Calculated properties

At the r2SCAN level, LuZn5 (#191) shows a volume of 16.1 Å³/atom.

At the r2SCAN level, YbNi2P2 (#139) shows a volume of 13.7 Å³/atom.

According to r²SCAN+rVV10, K3Ag3F13 (#1) (remark: the magnetic order is undecided) has a largest atomic moment of 0.40 μB, a magnetisation of 0.04 T and a lead of parallel spins over the best other order of 0.0 meV per magnetic atom.

At the PBEsol level, SrCaCuH6 (#129) shows an energy of formation of -0.36 eV/atom.

At the r²SCAN+rVV10 level, PdI2Br (#9) shows a net moment of 0.00 μB/atom.

At the HSE06 level, RaZrS3 (#36) shows a calculated band gap of 0.77 eV.

According to r2SCAN, Pr2AlRhO6 (#148) has an energy of formation of -2.92 eV/atom.

At the r2SCAN level, Na2Ag4S3 (#12) shows a volume of 20.2 Å³/atom.

According to r2SCAN, KWSbO6 (#2) has a density of 5.92 g/cm³, an energy above competing phases of 50 meV/atom and a cohesive energy of 5.18 eV/atom. Measurements on KWSbO6 (pyrochlore-related, Fd-3m) find a density of 5.4886 g/cm³ (powder, calculated from X-ray cell).

According to PBE, CsPb (#221) has a volume of 64.9 Å³/atom.

At the r2SCAN level, Na2Pb(CO3)2 (#148) shows a volume of 13.0 Å³/atom.

According to r2SCAN, CaEu4Br4F6 (I4/mmm) (remark: the magnetic order is undecided) has a net moment of 1.87 μB/atom.

According to r²SCAN+rVV10, ordered Mg0.4Cd0.6S (#160) has an energy of formation of -1.13 eV/atom.

According to r2SCAN, Ra3Bi2O7 (#139) has an energy of formation of -2.06 eV/atom.

At the r2SCAN level, NbMn2Co4Al (#123) shows a net moment of 1.26 μB/atom.

According to r2SCAN, Mn2RhIn (#139) has a largest atomic moment of 3.96 μB, a magnetisation of 0.00 T, a size of the spin polarisation at Fermi level of 0.0 % and a lead of parallel spins over the best other order of -13.8 meV per magnetic atom.

At the r²SCAN+D4 level, ZrCl4 (#13) shows a calculated band gap of 4.06 eV.

According to r²SCAN+rVV10, RbTi2OTe2 (#123) has a largest atomic moment of 0.65 μB, a magnetisation of 0.00 T, a size of the spin polarisation at Fermi level of 0.0 % and a lead of parallel spins over the best other order of -43 meV per magnetic atom.

According to r²SCAN+U, ilmenite-type NiMnO3 has a volume of 9.5 Å³/atom.

At the r2SCAN level, MnFe2GaN4 (#121) shows a largest atomic moment of 3.16 μB, a magnetisation of 0.00 T and a size of the spin polarisation at Fermi level of 0.0 %.

According to r²SCAN+rVV10, Tl3OI (#62) has a volume of 31.3 Å³/atom.

According to PBEsol+DMFT at 600 K, paramagnetic, La2CuRhO6 (#148) (double counting: following, kelvin: 600) has a paramagnet's gap by DMFT of 0.0 eV, a paramagnet's largest lasting local moment along one axis by DMFT of 0.8 μB and a largest instantaneous local moment along one axis by DMFT of 1.43 μB.

At the r2SCAN level, TaCoIr6 (#225) shows a bulk modulus of 330 GPa.

At the r2SCAN level, KBPO4F (#9) shows a density of 2.58 g/cm³, an energy above competing phases of -25 meV/atom and a cohesive energy of 5.49 eV/atom.

At the r2SCAN level, Ca(O2)2 (P4/mmm) shows a volume of 13.3 Å³/atom.

At the r2SCAN level, Cu2CdSnTe4 (I-42m) shows a density of 5.96 g/cm³ and a cohesive energy of 2.92 eV/atom. Experimentally, it has a density of 6.127 g/cm³ (stannite, 300 K, X-ray).

According to r2SCAN, CuMn2O4 (C2/c) has an energy of formation of -1.72 eV/atom.

According to r²SCAN+rVV10, Cr(BF4)F (#13) has a volume of 11.6 Å³/atom.

At the r2SCAN level, Li3LuP2 (#164) shows an energy of formation of -1.10 eV/atom.

According to r2SCAN, ThMn3CoB (#191) has a net moment of 1.64 μB/atom.

According to r²SCAN+U fit to orders, Monte Carlo, VCO3 (R-3c) (transition: Curie) has a Curie temperature by the fit to orders of 11 K.

At the r2SCAN level, CuScMo2O8 (#12) shows an energy of formation of -2.26 eV/atom.